DFT results

* rhombohedral La5YO9 (R3, No. 146), ε_biax = +3.6% in the (0001) plane: PBE out-of-plane strain normal to (0001) -4.426 %
* tetragonal ordered Sn0.25Ge0.75 (P-4m2, No. 115), P-4m2 configuration: WC mean density of states in a window of roughly ±0.4 eV centred on EF 0.094 states/eV per atom